Calculated properties

crystal	symmetry	case	lab value	method	remark	result
Pt3Al2	P63/mmc	-	-	PBEsol	without LO-TO splitting	highest zone-center phonon 433 cm⁻¹
YScAl4	F-43m	Zr substituting for Sc, 1 in 8	-	PBEsol	doubtful	substitution energy -0.1 eV
Pt3CaP	I4mm, #107	-	-	rev-vdW-DF2	doubtful: it includes the strain energy of another functional's geometry	formation energy -0.8 eV per atom
MgFe3C	Pm-3m	-	-	PBEsol	-	density of states within about 0.4 eV of the Fermi level 0.845 states/eV per atom; spin polarisation near the Fermi level -50.42 %; largest spin moment on one atom 1.380 μB
GaGd3O	C222, #21	-	-	PBEsol	-	lattice constant a 6.642 Å; lattice constant b 6.645 Å; lattice constant c 4.696 Å
Ga2CaSr2Ge2	Immm, #71	-	-	PBEsol	without LO-TO splitting	highest zone-center phonon 273 cm⁻¹
BiO2	P-1	Re substituting for Bi (6-fold site), 1 in 12	-	r2SCAN+D3(BJ)	-	substitution energy -3.5 eV
Mo4S2Te3Se3	Pm, #6	-	-	r2SCAN+rVV10	-	density 6.799 g/cm³; mean distance to the nearest neighbour 2.518 Å; lattice constant a 5.812 Å; lattice constant b 3.357 Å; lattice constant c 13.37 Å; β of the conventional cell 90.62 °
InGeTe	R-3m	-	-	r2SCAN+D3(BJ)	-	volume 31 Å³ per atom
Al3Cu6EuBa2	C2/m, #12	-	-	r2SCAN	-	bulk modulus 56 GPa
CoAs2O6	P-31m, #162	-	a = 4.78, c = 4.5 Å (PbSb2O6 type)	HSE06	not the ground state	lattice constant a 4.773 Å; lattice constant c 4.519 Å; density 5.677 g/cm³; mean distance to the nearest neighbour 1.858 Å; shortest distance between two atoms 1.822 Å
Zn3NiPt(001) slab	C2/c, #15	8.6 Å slab	-	r2SCAN+rVV10	doubtful: it includes the strain energy of another functional's geometry	surface energy 1.6 J/m²
Bi3GaAg3S8	R-3m, #166	neutral Ga_S (5-fold site), calculated in a cell of 30 atoms	-	r2SCAN+D3(BJ)-ATM	-	density of states within about 0.4 eV of the Fermi level 0.154 states/eV per atom
YLa2Mg	C2/m, #12	neutral Mg_Y, calculated in a cell of 32 atoms	-	PBEsol	-	density of states within about 0.4 eV of the Fermi level 1.196 states/eV per atom
In3RhIr2Ti2Zr	Amm2, #38	-	-	PBEsol	-	energy of mixing from Zr3Ir2RhIn3 and Ti3Ir2RhIn3 in the P-62m structure 12.00 meV/atom
MgHfPtPd	F-43m	-	-	OFR2	-	density of states within about 0.2 eV of the Fermi level 0.523 states/eV per atom; mean Fermi velocity 6.272 10⁵ m/s
MnMoNbTa(110) slab	P4mm, #99	6.6 Å slab	-	HSE06	doubtful: the cells may be in different spin or electronic states, so their differences needn't come from the stated change	work function 4.7 eV
Ti3Ag	P4/nmm	(100) surface, 8.6 Å film	-	r2SCAN	-	mean distance to the nearest neighbour 2.780 Å; distance between the film's outermost nuclei 7.165 Å; shortest distance between two atoms 2.654 Å
Zn2Cd4S5Se	P1	-	-	HSE06	-	shear modulus (Hill average) 22.35 GPa; Young's modulus (Hill average) 59.86 GPa; energy of mixing from Zn6S5Se and Cd6S5Se in the C222 structure 7.674 meV/atom; Poisson's ratio (Hill average) 0.339; longitudinal speed of sound in a polycrystal 4.411 km/s; transverse speed of sound in a polycrystal 2.175 km/s
InScY2N4	R3m, #160	Ti_In, substitution level 1/4	-	r2SCAN	-	substitution energy -3.0 eV
Sc2TiSnN	P4/mmm	P substituting for N, 1 in 6	-	r2SCAN	-	lattice constant a 4.558 Å; lattice constant c 4.189 Å; mean distance from the doped site to its 6 nearest neighbours 2.384 Å; change in volume per atom 4.634 %
TiSiO4	F-43m, #216	neutral H_i, 24-atom supercell, referenced to the pure elements	-	HSE06	doubtful: it includes the strain energy of another functional's geometry	formation energy 2.3 eV
YRh2Ga2	Cmme	In substituting for Ga (4-fold site), 1 in 12	-	PBEsol	-	density of states within about 0.4 eV of the Fermi level 0.501 states/eV per atom
corundum-type Ti2O3	R-3c, #167	-	-	v2-sregTM	-	density of states within about 0.4 eV of the Fermi level 0.566 states/eV per atom
IrLaO4(001) slab	P21/c, #14	3.7 Å slab	-	BEEF-vdW	-	ionization energy 4.9 eV
Ga2Cu6TiTa3	Cm, #8	-	-	vdW-DF-C09	doubtful: it includes the strain energy of another functional's geometry	formation energy 0.0 eV per atom
CoMn8	I4/mmm, #139	-	-	r2SCAN	not the ground state; doubtful	lowest optical phonon at the zone centre (negative if imaginary) 122.6 cm⁻¹
NiYSi	I41md, #109	Cu_Ni, substitution level 1/10	-	TM	-	density of states within about 0.4 eV of the Fermi level 0.698 states/eV per atom
Zn3Cu2Nb(110) slab	P4/mmm, #123	6.0 Å slab	-	HSE06	doubtful: it includes the strain energy of another functional's geometry	surface energy 1.7 J/m²
Mo2TiZrC4	C2/m, #12	-	-	r2SCAN	-	lattice constant a 10.41 Å; lattice constant b 3.104 Å; lattice constant c 5.469 Å; density 7.219 g/cm³; mean distance to the nearest neighbour 2.152 Å; β of the conventional cell 99.56 °
Hg5CdS2Te4	P3m1, #156	Sb_Te (site 3 of 4), substitution level 1/12	-	LDA	-	calculated gap between filled and empty levels 0.000 eV
SiBiTe3	R-3	sheet, 1 layer	-	rVV10	-	electron affinity 4.2 eV